* the gas-phase reaction SnCl2 → SnCl + Cl: a collision-limit estimate on CCSD(T)//PBE0-D3(BJ) (remark: not checked against measurements; spin-orbit coupling is treated only roughly) log10 of the upper limit to the high-pressure-limit rate constant (s⁻¹) at 200 °C -25.3, log10 of the upper limit to the high-pressure-limit rate constant (s⁻¹) at 300 °C -18.1, log10 of the upper limit to the high-pressure-limit rate constant (s⁻¹) at 400 °C -13.1
* oxygen vacancy in amorphous mixed In–Ga oxide, metal ratio In:Ga = 1:5, mean across samples: r²SCAN + transition-state theory (remark: a learned potential made the glass; not checked against measurements) log10 of the defect diffusion coefficient in cm²/s for charge state +2 at 100 °C -22.0, log10 of the defect diffusion coefficient in cm²/s for charge state +2 at 200 °C -17.7, log10 of the defect diffusion coefficient in cm²/s for charge state +2 at 300 °C -14.9, log10 of the defect diffusion coefficient in cm²/s for charge state +2 at 400 °C -13.0
* CHF$_3$/α-cristobalite SiO$_2$(101) with 4.9 Si–CH$_3$ nm⁻², not dissociated, surface concentration 0.61E14 cm-2: r²SCAN+rVV10 net charge of the adsorbed species by Bader partitioning -0.02 e, change in vacuum level on adsorption 0.30 eV
* the reaction H2O2* → 2 OH* on W(110): harmonic transition-state theory on RPBE//rev-vdW-DF2 (remark: no saddle, as the path falls straight to the products; a reactant or product has no intact minimum) log10 of the reverse rate constant in s⁻¹ at 300 °C, per site at unit coverages -16.1
* amorphous Ga2O3, Ga atom (bonded to 4 O; 3.50 Å from the defect) at an O vacancy (charge +2; the missing O was bonded to 3 Ga; nearest metals Ga at 2.3 Å, Ga at 2.4 Å, Ga at 2.7 Å, Ga at 3.0 Å and Ga at 3.3 Å): LAK on r²SCAN geometries (remark: such values missed their lab check; a learned potential made the glass) quadrupole interaction constant C_Q of the ⁷¹Ga nucleus 31.9 MHz
* bare AlAs(110), reaction Be (adatom) + Al (top layer) → Be (top layer) + Al (adatom) (an adatom's exchange into the top layer), surface supercell of 1.36 nm²: transition-state theory on rev-vdW-DF2//r²SCAN+rVV10 (remark: not checked against measurements) log10 of k in 1/s for the activated step at a temperature of 400 °C 9.5, log10 of k in 1/s for the activated step at a temperature of 550 °C 10.1, log10 of k in 1/s for the activated step at a temperature of 700 °C 10.6
* β-Si3N4(0001) with 6.0 NH2 and 6.0 NH per nm², Ti atom (in C6H23HfN6Ti; bonded to 5 N) of the adsorbed product of the step Hf-N-H* + Ti(NMe2)4 → Hf-N-Ti(NMe2)3* + HNMe2 (earlier: HfCl4 binds at N-H and loses Cl as HCl, then NH3 replaces the grafted group's Cl with NH2, releasing HCl (three times)), coverage 0.67 per nm²: HSE06 ΔSCF on r²SCAN+rVV10 geometries (remark: its lab check passed, but had no case like this; its calibration, in a metal, may not carry over; the product may have lower forms; less sure for a transition metal in a compound) E$_B$(Ti 2p3/2) (adsorbate-free surface E$_{vac}$ = 0, calibrated to one experimental line) 459.05 eV
* 3C-silicon carbide, substitutional Co impurity at the C site: DFT (r2SCAN) unpaired electron count at charge +2 1, unpaired electron count at charge +1 0.0, unpaired electron count at charge 0 1, Co local moment for q = +2 (PAW sphere) 0.88 Bohr magnetons
* a-In–Ga–Zn–O with cation ratio In:Ga:Zn = 3:1:2, Ga atom (neighbours O at 1.87, 1.92, 1.93, 1.95 and 2.00 Å; nearest metal In at 2.97 Å), defect-free quenched configuration #6: DFT (r2SCAN) (remark: not checked against measurements; a learned potential made the glass) initial-state ΔBE(Ga 1s) vs. the Ga mean in the defect-free film -0.07 eV
* gas-phase ion-pair formation e⁻ + Mo(MeCp)(CO)(NO) → Mo(CO)(NO)⁺ + MeCp⁻ + e⁻: ωB97M-V//ωB97X-D3(BJ) (remark: not checked against measurements; the double hybrid and the other functionals disagree; spin-contaminated) 0 K thermochemical threshold energy 9.85 eV
* hydroxylated ($\bar{1}$11) surface of monoclinic HfO$_2$ with terminal and bridging OH coverages of 2.3 and 2.3 nm⁻², respectively, HfCl4 adsorbed, supercell area of 1.31 nm²: rev-vdW-DF2//r²SCAN+rVV10 (remark: not checked against measurements) adsorption energy of the intact molecule, negative when bound -2.48 eV
* a-In–Ga–Zn–O with cation ratio In:Ga:Zn = 1:2:1, O atom (bonded to 2 In and 1 Ga; 1.62 Å from the defect) at an O vacancy holding two H (charge +2; as one H on metal and a hydroxyl; the missing O was bonded to 1 In, 2 Ga and 1 Zn; nearest metals Ga at 1.7 Å, Ga at 2.2 Å, In at 2.4 Å, Zn at 2.5 Å and Zn at 3.6 Å): HSE06 on r²SCAN geometries (remark: such values missed their lab check; a learned potential made the glass) ¹⁷O NMR quadrupolar coupling parameter C_Q 4.32 MHz
* O-covered Mo(110) (0.50 ML, threefold sites, 2×1), C atom (bonded to H, O and C, and to 2 Mo of the surface) of intact adsorbed MeCHO, at a coverage of 0.89/nm²: r²SCAN ΔSCF on r²SCAN+rVV10 geometries C 1s XPS peak position on a Fermi-referenced binding-energy scale calibrated with one measured line 284.89 eV
* wz-AlN:Mg,Ta with 25% Mg and 12.5% Ta as percentages of all cation sites, (0001) epitaxial film, -2% biaxial strain, alloy modeled by one Al$_{30}$Mg$_{12}$Ta$_6$N$_{48}$ SQS, polarization reversal of 48 formula units along the lowest path found without constraints: r²SCAN+rVV10 (remark: not checked against measurements) energy barrier for polarization reversal 65.9 meV per formula unit
* Ir(111) with one fcc-bound O atom per four top-layer Ir atoms (2×2 periodicity), surface Ir atom (bonded to 9 Ir, and to F of the adsorbate; 1.2 Å below the adsorbate-free surface's top heavy atom; one of 2 alike) beside reacted XeF2 (split into Xe (on Ir) and 2 × F (on Ir)), at a coverage of 0.98/nm²: r²SCAN+rVV10 (remark: other products may be lower) minimum Ir–Ir bond length 2.69 Å, longest Ir–Ir bond length 2.73 Å, distance from surface Ir to the bonded F atom of the adsorbate 1.94 Å
* Cu(acac)2 adsorbed on Al-terminated θ-CuAl2(001), acac: acetylacetonate: optB88-vdW//rev-vdW-DF2 (remark: the same calculation in rev-vdW-DF2 missed its lab check; a bond is so stretched that an adsorbate may be little more than its pieces) adsorption energy, with more negative values meaning stronger binding -4.71 eV, formation energy relative to Cu(s), CH$_4$(g), H$_2$O(g) and H$_2$(g) 6.80 eV
* amorphous Ga-Zn mixed oxide with a molar Ga-to-Zn ratio of 1:1, Zn atom (bonded to 4 O; to 5 O without the defect; 2.61 Å from the defect) at interstitial H (charge -1; as a hydroxyl; nearest metals Ga at 2.2 Å, Ga at 2.4 Å, Zn at 2.4 Å, Zn at 2.6 Å and Zn at 2.7 Å): HSE06 on r²SCAN geometries (remark: such values missed their lab check; a learned potential made the glass; metals trap two of the electrons, and in HSE06 such forms are almost never as stable as charge +1; includes a lasting rearrangement of the glass) nuclear quadrupole coupling constant C_Q of ⁶⁷Zn 15.7 MHz
* a-In–Ga–Zn–O with cation ratio In:Ga:Zn = 2:3:1, Zn atom (bonded to 5 O; 3.48 Å from the defect) at interstitial H (charge +1; as a hydroxyl; nearest metals Ga at 2.4 Å, Ga at 2.5 Å, Ga at 2.8 Å, Ga at 2.8 Å and In at 3.2 Å): LAK on r²SCAN geometries (remark: such values missed their lab check; a learned potential made the glass) nuclear quadrupole coupling constant C_Q of ⁶⁷Zn 25.4 MHz
* Si(100)-(2×1), with one H on each dimer atom, C atom (in C3H8N; bonded to 3 H and N) of the adsorbed product of the step Si-H* + Hf(NEtMe)4 → Si-NEtMe* + HfH(NEtMe)3, coverage 0.85 per nm²: r²SCAN ΔSCF on r²SCAN+rVV10 geometries (remark: the product may have lower forms) E$_B$(C 1s) (adsorbate-free surface E$_{vac}$ = 0, calibrated to one experimental line) 290.22 eV
* TiSi (Pnma), (210) surface, outer planes as cut: Ti2/Si2/Si2/Ti2 at depths of 0.0/0.1/1.8/1.9 Å, axes: 6.5 × 3.6 × 5.0 Å: r²SCAN+rVV10//rev-vdW-DF2 (remark: not checked against measurements) vacuum work function 3.9 eV
* amorphous InGaZnO$_4$ generated with a cooling rate of 270 K/ps, Zn atom (neighbours O at 1.93, 1.94, 1.97 and 2.11 Å; nearest metal Ga at 3.08 Å; 2.49 Å from the defect) at interstitial H (charge +1; as a hydroxyl; nearest metals Zn at 2.5 Å, Zn at 2.5 Å, In at 2.7 Å, Ga at 3.0 Å and Ga at 3.0 Å): HSE06 ΔSCF on r²SCAN geometries (remark: not checked against measurements; a learned potential made the glass; without the cell's charged background, about 0.2 eV higher per unit of positive charge) Zn 2p binding energy relative to the average for zinc in the defect-free film 0.48 eV
* free pair of neutral yttrium and lead atoms, minimum-energy electronic state among those found: scalar-relativistic r²SCAN energy spacing of the two most stable electronic configurations identified at an interatomic distance of 1.6 Å 0.47 eV, energy spacing of the two most stable electronic configurations identified at an interatomic distance of 1.8 Å 0.98 eV, energy spacing of the two most stable electronic configurations identified at an interatomic distance of 2 Å 0.89 eV, energy spacing of the two most stable electronic configurations identified at an interatomic distance of 2.2 Å 0.38 eV, energy spacing of the two most stable electronic configurations identified at an interatomic distance of 2.4 Å 0.10 eV, energy spacing of the two most stable electronic configurations identified at an interatomic distance of 2.6 Å 0.12 eV
* the gas-phase dissociative electron attachment e⁻ + RhCp(chd) → Rh(chd) + Cp⁻, chd: 1,3-cyclohexadiene: r²SCAN-D4//ωB97X-D3(BJ) (remark: not checked against measurements) 0 K thermochemical threshold energy 2.83 eV
* gas-phase reaction MoCl(NMe2)4 → Mo(NMe2)4 + Cl: ωB97M-V//PBE0-D3(BJ) (remark: the functionals disagree widely) bond dissociation energy at 298 K (as an enthalpy) 278.8 kJ mol⁻¹, reaction free energy at 298 K and 1 bar 244 kJ mol⁻¹, reaction free energy at 500 K and 1 bar 222 kJ mol⁻¹, reaction free energy at 700 K and 1 bar 199 kJ mol⁻¹